Simulation summary

Task: estimate the optB88-vdW//rev-vdW-DF2 result for the reaction Cu(P(CH3)3)(acac)* → Cu(CH3C(O)CHC(CH2)O)(P(CH3)3)* + H* on Al-terminated θ-CuAl2(001) precovered with 1.6 acac per nm² (1.83 nm² cell, acac: acetylacetonate) (remark: the same calculation in rev-vdW-DF2 missed its lab check on clean surfaces' barriers; the surface itself rearranges; an adsorbed state may be short-lived; it may split as it lands).
Answer: E$_{TS}$ − E$_{IS}$, with the adsorbed reactant as initial state 1.72 eV

Q: What does optB88-vdW//rev-vdW-DF2 give for the decomposition of SiH$_3$CH$_3$* to SiH$_2$CH$_3$* + H* over silicon-terminated Mo$_3$Si(110) with preadsorbed oxygen (17.0 atoms/nm²) (1.35 nm² surface supercell) (remark: the same calculation in rev-vdW-DF2 missed its lab check on clean surfaces' barriers; the surface itself rearranges; the layer rearranges into a lower form than its reference; it may split as it lands; the layer has a lower arrangement that the search missed; counts from the reactant's rearranged layer; the top may be too high, as its layer is in a higher form than the reactant's; the search may have missed a lower arrangement of the layer; may include a further rebuilding of the surface)?
A: The E$_{TS}$ − E$_{IS}$, with the adsorbed reactant as initial state is 0.95 eV.

Task: estimate the optB88-vdW//rev-vdW-DF2 result for the reaction MoH2Cp2* → MoH2(cyclo[CCHCHCHCH])(Cp)* + H* on Si-terminated tetragonal MoSi2(112) precovered with 3.6 N(CH3)2 per nm² (1.65 nm² surface supercell) (remark: the same calculation in rev-vdW-DF2 missed its lab check on clean surfaces' barriers).
Answer: E$_{TS}$ − E$_{IS}$, with the adsorbed reactant as initial state 1.56 eV and E$_{TS}$ − E(gas-phase reactant) 0.87 eV

Q: What does RPBE//rev-vdW-DF2 give for the reaction Ni(Me-amd)* → Ni(CH3NC(CH3)NCH2)* + H* on Al-terminated Ni2Al3(10-11) (Me-amd: N,N'-dimethylacetamidinate) (remark: the barrier may be too low, as DFT didn't follow the whole path)?
A: The E$_{TS}$ − E$_{IS}$, with the adsorbed reactant as initial state is 0.74 eV.

Q: What does rev-vdW-DF2 give for the reaction Rh(CH$_2$CHCH$_2$)(CO)$_2$* → Rh(CH$_2$CCH$_2$)(CO)$_2$* + H* on Si-terminated MnP-type RhSi(011) (axes b < a < c) precovered with 7.6 Cl per nm² (1.58 nm² surface supercell) (remark: this method missed its lab check on clean surfaces' barriers; the layer rearranges into a higher form than its reference, and a lower one may exist; the barrier may be too low, as DFT didn't follow the whole path)?
A: The E$_{TS}$ − E$_{IS}$, with the adsorbed reactant as initial state is 1.09 eV, the E$_{TS}$ − E(gas-phase reactant) is -0.14 eV and the coverage-induced shift of the transition-state energy from its clean-surface value, both relative to the gas phase is 0.87 eV.

Task: estimate the optB88-vdW//rev-vdW-DF2 result for the reaction Hf(CH3O)(MeCp)2(CH3)* → Hf(CH3O)(MeCp)(CH3)* + (MeCp)* on Si-terminated HfSi(210) (axes b < c < a) (remark: the same calculation in rev-vdW-DF2 missed its lab check; DFT didn't follow the whole path).
Answer: E$_{TS}$ − E$_{IS}$, with the adsorbed reactant as initial state 0.94 eV and E$_{TS}$ − E(gas-phase reactant) -1.10 eV

Q: What does optB88-vdW//rev-vdW-DF2 give for CH$_3$CH$_2$I* → CH$_2$CH$_2$I* + H* on Mo(110) precovered with 4.5 N(CH$_3$)$_2$/nm² (1.12 nm² surface supercell) (remark: the same calculation in rev-vdW-DF2 missed its lab check on clean surfaces' barriers; the program warned about an electronic state; the layer rearranges into a higher form than its reference, and a lower one may exist; a lower path, on which other bonds change too, may exist; a reactant or product has no intact minimum)?
A: The E$_{TS}$ − E$_{IS}$, with the adsorbed reactant as initial state is 1.06 eV.

Q: What does RPBE//rev-vdW-DF2 give for the reaction Ru(Me-amd)2(CO)2* → Ru(CH3NC(CH3)NCH2)(Me-amd)(CO)2* + H* on Ru(10-15) precovered with 10.6 B per nm² (1.69 nm² cell, Me-amd: N,N'-dimethylacetamidinate) (remark: the surface itself rearranges; a bond is so stretched that an adsorbate may be little more than its pieces; the barrier may be far too high, as the path may not begin at the reactant's lowest pose; the search may have missed a lower arrangement of the layer)?
A: The E$_{TS}$ − E$_{IS}$, with the adsorbed reactant as initial state is 0.71 eV.

Q: What does rev-vdW-DF2 give for the decomposition of CH$_3$C(CH$_2$)N* into CH$_2$C(CH$_2$)N* and H* over Ni/Si-terminated NiSi(010) (lattice constants ordered b < a < c) (remark: this method missed its lab check)?
A: The E$_{TS}$ − E$_{IS}$, with the adsorbed reactant as initial state is 0.67 eV.

Q: What does rev-vdW-DF2 give for surface decomposition of SiBrI$_3$* to SiI$_3$* + Br* on the Si termination of Mo$_5$Si$_3$(110) (remark: this method missed its lab check)?
A: The E$_{TS}$ − E$_{IS}$, with the adsorbed reactant as initial state is 0.39 eV and the E$_{TS}$ − E(gas-phase reactant) is -2.21 eV.

Q: What does rev-vdW-DF2 give for the reaction HfHCp(NH)Cl* → HfCp(NH)Cl* + H* on Hf/N-terminated HfN(100) (remark: this method missed its lab check)?
A: The E$_{TS}$ − E$_{IS}$, with the adsorbed reactant as initial state is 0.71 eV.

Q: What does RPBE//rev-vdW-DF2 give for the reaction TaH(NH2)Cp2* → TaHCp2(NH)* + H* on N-terminated ε-TaN(10-11) (remark: an adsorbate's ring lies on the surface, and has nearly left its metal)?
A: The E$_{TS}$ − E$_{IS}$, with the adsorbed reactant as initial state is 0.27 eV.

Task: estimate the r²SCAN+rVV10//rev-vdW-DF2 result for the reaction CHCCHCHCHCCH* → CHCCHCHCHCC* + H* on Rh(100) (remark: the same calculation in rev-vdW-DF2 missed its lab check).
Answer: E$_{TS}$ − E$_{IS}$, with the adsorbed reactant as initial state 0.84 eV

Task: estimate the r²SCAN+rVV10//rev-vdW-DF2 result for the surface dissociation step SiCl$_2$I$_2$* + * → SiClI$_2$* + Cl* on Co/Si-terminated CoSi$_2$(110) (remark: the same calculation in rev-vdW-DF2 missed its lab check).
Answer: E$_{TS}$ − E$_{IS}$, with the adsorbed reactant as initial state 0.80 eV and E$_{TS}$ − E(gas-phase reactant) -0.26 eV

Task: estimate the optB88-vdW//rev-vdW-DF2 result for the surface reaction CH$_2$CCHC(CH)O_ads → CH$_2$CCHCO_ads + CH_ads at the Al/Ru-terminated (110) surface of RuAl (remark: the same calculation in rev-vdW-DF2 missed its lab check).
Answer: E$_{TS}$ − E$_{IS}$, with the adsorbed reactant as initial state 0.56 eV

Q: What does rev-vdW-DF2 give for the reaction Zr(CH3O)(MeCp)2(CH3)* → Zr(CH3O)(MeCp)(CH3)* + (MeCp)* on Si-terminated ZrSi2(021) (axes c < a < b) (remark: this method missed its lab check; the saddle is mainly another motion than the bond's breaking)?
A: The E$_{TS}$ − E$_{IS}$, with the adsorbed reactant as initial state is 1.77 eV and the E$_{TS}$ − E(gas-phase reactant) is 0.35 eV.

Q: What does rev-vdW-DF2 give for the reaction AlCl* → Al* + Cl* on Al/Rh-terminated RhAl(110) precovered with 7.9 P per nm² (1.01 nm² cell) (remark: this method missed its lab check on clean surfaces' barriers; the surface itself rearranges; the layer rearranges into a lower form than its reference; the layer has a lower arrangement that the search missed; the barrier may be too high, as the path starts above the reactants' lowest state; counts from the reactant's rearranged layer; the top may be too high, as its layer is in a higher form than the reactant's; the search may have missed a lower arrangement of the layer)?
A: The E$_{TS}$ − E$_{IS}$, with the adsorbed reactant as initial state is 1.96 eV.

Task: estimate the r²SCAN+rVV10//rev-vdW-DF2 result for the dissociation of adsorbed AlI into adsorbed Al and I on the Al-terminated NiAl(100) surface (remark: the same calculation in rev-vdW-DF2 missed its lab check).
Answer: E$_{TS}$ − E$_{IS}$, with the adsorbed reactant as initial state 0.29 eV and E$_{TS}$ − E(gas-phase reactant) -2.89 eV

Q: What does RPBE//rev-vdW-DF2 give for the reaction Zr(N(CH3)2)2* → Zr(CH3NCH2)(N(CH3)2)* + H* on Al-terminated D023-ZrAl3(110) (remark: the barrier may be too low, as DFT didn't follow the whole path)?
A: The E$_{TS}$ − E$_{IS}$, with the adsorbed reactant as initial state is 0.62 eV.

Task: estimate the rev-vdW-DF2 result for the reaction Ni(CH2CHCH2)(Cp)* → Ni(CH2CHCH2)* + (Cp)* on Si-terminated NiSi2(111) precovered with 2.6 N(CH3)2 per nm² (1.15 nm² cell) (remark: this method missed its lab check on clean surfaces' barriers).
Answer: E$_{TS}$ − E$_{IS}$, with the adsorbed reactant as initial state 0.54 eV and E$_{TS}$ − E(gas-phase reactant) -0.74 eV

Task: estimate the r²SCAN+rVV10//rev-vdW-DF2 result for the splitting of adsorbed NbBr$_5$ into adsorbed NbBr$_4$ and one bromine adatom on Si-terminated NbSi$_2$(10$\bar{1}$2) with silicon predeposited at an areal density of 13.7 atoms/nm² (1.53 nm² surface supercell) (remark: the same calculation in rev-vdW-DF2 missed its lab check on clean surfaces' barriers; the surface itself rearranges; the layer has a lower arrangement that the search missed; the barrier may be too high, as the path starts above the reactants' lowest state).
Answer: E$_{TS}$ − E$_{IS}$, with the adsorbed reactant as initial state 0.65 eV

Q: What does optB88-vdW//rev-vdW-DF2 give for cyclo[CCHCHCHCH](ads) → CHCHCHCHC(ads) on Pt(111) (remark: the same calculation in rev-vdW-DF2 missed its lab check)?
A: The E$_{TS}$ − E$_{IS}$, with the adsorbed reactant as initial state is 1.23 eV.

Q: What does RPBE//rev-vdW-DF2 give for the reaction Sc(Me-amd)Cp2* → Sc(CH3NC(CH3)NCH2)Cp2* + H* on Al/Sc-terminated Al3Sc(111) precovered with 2.5 CH3CH(CH2)CH3 per nm² (2.03 nm² cell, Me-amd: N,N'-dimethylacetamidinate) (remark: the reactant is unbound in this method, so this means little)?
A: The E$_{TS}$ − E$_{IS}$, with the adsorbed reactant as initial state is 1.46 eV.

Q: What does r²SCAN+rVV10//rev-vdW-DF2 give for NH$_2$NH* → NH$_2$* + NH* on Ir(100) (remark: the same calculation in rev-vdW-DF2 missed its lab check)?
A: The E$_{TS}$ − E$_{IS}$, with the adsorbed reactant as initial state is 0.44 eV.